Compound & Case & Method & Remark & Activation energy E$_{a}$ (reference: reactants adsorbed separately) [eV] \\
\hline
reaction Pt(CH3)2(cod)* + O* → Pt(cyclo[CH2CH2CHCHCH2CHCHCH])(CH3)2* + OH* on Pt(111) & cod: 1,5-cyclooctadiene & RPBE//rev-vdW-DF2 & - & 1.05 \\
surface reaction CH(ads) + O(ads) → OH(ads) + C(ads) on Ir(100) & - & optB88-vdW//rev-vdW-DF2 & the same calculation in rev-vdW-DF2 missed its lab check & 1.44 \\
surface reaction Al(CH$_{3}$)$_{2}$(ads) + NiCl$_{2}$(ads) → Al(CH$_{3}$)$_{2}$Cl(ads) + NiCl(ads) on Al-terminated NiAl(100) & - & optB88-vdW//rev-vdW-DF2 & the same calculation in rev-vdW-DF2 missed its lab check; close to its periodic image, so may depend on the cell's size; further bonds break past the saddle & 0.40 \\
the reaction Rh(CH2CHCHCH2)(Cp)* + O* → Rh(CH2CHCHCH2)* + cyclo[CH(O)CHCHCHCH]* on Rh(100) & - & optB88-vdW//rev-vdW-DF2 & the same calculation in rev-vdW-DF2 missed its lab check; an adsorbate's ring lies on the surface, and has nearly left its metal; only an estimate, as no saddle converged & 1.39 \\
reaction ZrCp2Cl* + Al(CH3)3Cl* → Zr(CH3)Cp2Cl* + Al(CH3)2Cl* on Al-terminated D023-ZrAl3(110) & - & r²SCAN+rVV10//rev-vdW-DF2 & the same calculation in rev-vdW-DF2 missed its lab check; a lower minimum lies just before the saddle; only an estimate, as no saddle converged & 1.13 \\